DFT (PBEsol) run on Sc3Rh2Pt [P4/mmm], -1% biaxial strain in the (001) plane (remark: doubtful: the k-mesh, or the interpolation on it, may be too coarse) finished: DOS near E_F (about ±0.2 eV) = 0.435 states/eV per atom, elastic strain energy = 2.462 meV/atom, average of the two in-plane principal stresses (tension taken as positive) = -2.390 GPa
DFT (r2SCAN) run on NiF2 [Pa-3], on the lattice of PdF2 finished: maximum local spin moment = 1.800 μB; vs expt.: unstrained NiF2 (rutile, P42/mnm): ordered moment = 2 μB (for Ni)
PET-MAD-S 1.6 (machine-learned potential) run on BiIn3Cu4 [C2/m, monoclinic] finished: cell volume per atom = 19 Å3/atom
DFT (PBEsol) run on Al3MgSr [I-4m2, tetragonal] finished: cell volume per atom = 23 Å3/atom
DFT (r2SCAN) run on Pb4SSe2Te [C2/m, monoclinic], +1.5% biaxial strain in the (001) plane, other dimensions held finished: theoretical VBM–CBM gap = 0.9 eV
DFT (PBEsol) run on Ga3PdAgRhY3 [P-6, hexagonal], +1.5% uniaxial strain along [11-20] finished: cell volume per atom = 19 Å3/atom
hybrid DFT (HSE06) run on Al4GaBP6 [Cm, monoclinic], +3% uniaxial strain along [010] finished: theoretical VBM–CBM gap = 1.7 eV
DFT (r2SCAN) run on Ag2HgBr2I2 [P1] finished: shear sound speed (polycrystalline) = 0.855 km s⁻¹, Θ_D (elastic) = 87.59 K
DFT (PBEsol) run on Al6Fe6Cu3Mn [C2, monoclinic], -0.5% biaxial strain in the (010) plane finished: lattice parameter a = 4.902 Å, cell length b = 16.26 Å, unit-cell parameter c = 4.902 Å, theoretical density = 6.721 g cm⁻³, mean NN distance = 2.409 Å, d_min(Cu–first shell) = 2.451 Å
BEEF-vdW run on Y5LaAs6 [C2/m, monoclinic] finished: DOS near E_F (about ±0.4 eV) = 0.120 states/eV per atom
PET-MAD-S 1.6 (machine-learned potential) run on Zr2Ti2CN3 [R-3m, rhombohedral] finished: cell volume per atom = 11 Å3/atom
DFT (r2SCAN) run on SnGeSi7C3 [Cm, monoclinic], -4.5% biaxial strain in the (001) plane finished: cell volume per atom = 15 Å3/atom
MACE-MPA-0 (machine-learned potential) run on Ag2La2CaSrS6 [Pm, monoclinic] finished: cell volume per atom = 25 Å3/atom
GLLB-SC run on Sn2BaTe3 [P-3m1, trigonal], P3m1 order with 33% unlike pairs finished: conduction-band effective mass = 0.28 m0
PBEsol+SOC run on Ni2PtCo3FeMn [P2/m, monoclinic], +3.6% biaxial strain in the (001) plane finished: DOS near E_F (about ±0.2 eV) = 1.080 states/eV per atom, maximum local spin moment = 3.092 μB, magnitude of the largest atomic orbital magnetic moment = 0.082 μB
DFT (PBEsol) run on AgGaGeSe4 [I-4] finished: C13 = 30.96 GPa, C33 = 56.20 GPa, C44 = 28.26 GPa, Poisson's ratio (Voigt–Reuss–Hill average) = 0.268, v_L (polycrystal) = 3.380 km s⁻¹, shear sound speed (polycrystalline) = 1.902 km s⁻¹
HSE06+D3(BJ) run on C10H6Tl2F4N4 [C2/m, monoclinic] finished: theoretical VBM–CBM gap = 3.0 eV
MACE-MPA-0 (machine-learned potential) run on CrWN2 [Pmm2], -1.6% biaxial strain in the (001) plane finished: cell volume per atom = 9 Å3/atom
DFT-LDA run on PdSrSb [P63/mmc, hexagonal] finished: DOS near E_F (about ±0.2 eV) = 0.916 states/eV per atom
DFT (r2SCAN) run on Hf2MoCo6Al3 [P4/mmm], +3.6% biaxial strain in the (001) plane finished: magnetization M = 0.5 Bohr magnetons per atom
DFT (r2SCAN) run on Sc2Ag2Te3Se [Pc, monoclinic] finished: cell volume per atom = 32 Å3/atom
RPA@r2SCAN run on Mo2RuSiN2 [P4mm, tetragonal] finished: formation energy from the elements = -0.1 eV atom⁻¹
DFT (r2SCAN) run on ULi4O5 [I4/m, tetragonal], +2.25% biaxial strain in the (001) plane finished: (001) out-of-plane strain = -1.142 %
DFT-LDA run on Hg3CdS3Te [R3m, rhombohedral] finished: min. optical phonon freq. at Γ (imag. as negative) = 13.90 cm⁻¹
rev-vdW-DF2 run on Re3TaSe6Te2 [P-6m2, hexagonal] finished: cell volume per atom = 22 Å3/atom
DFT (r2SCAN) run on NbTaAs2 [Pc, monoclinic] finished: theoretical density = 10.06 g cm⁻³, mean NN distance = 2.616 Å, lattice parameter a = 4.882 Å, cell length b = 4.883 Å, unit-cell parameter c = 6.354 Å, lattice angle β of the conventional cell = 112.6 °
DFT-LDA run on GeH8 [I-4m2], at 1 GPa finished: orientationally averaged effective hole mass (harmonic average) = 1.179 m0
BEEF-vdW run on Mn4FePd3 [Pmmm], on the lattice of Mn4FeNi3 finished: DOS near E_F (about ±0.2 eV) = 0.887 states/eV per atom, spin polarization near E_F = 10.09 %, maximum local spin moment = 3.584 μB
r2SCAN+D3(BJ) run on C3H9IPb [P21/m, monoclinic] (remark: doubtful) finished: conduction-band effective mass = 0.69 m0
DFT-LDA run on VBiCl6 [R-3, rhombohedral], -1% uniaxial strain along [0001] finished: cell volume per atom = 22 Å3/atom
PET-OMat-S (machine-learned potential) run on Fe5PtPd2 [Cmmm, orthorhombic] finished: cell volume per atom = 13 Å3/atom
DFT-LDA run on UMn4Al8 [I4/mmm] finished: DOS near E_F (about ±0.4 eV) = 1.125 states/eV per atom, spin polarization near E_F = 27.13 %, maximum local spin moment = 1.268 μB